{"formula": "KCuH2Te2", "sg": "#6", "xc": "PBE", "volume [Å³/atom]": 28}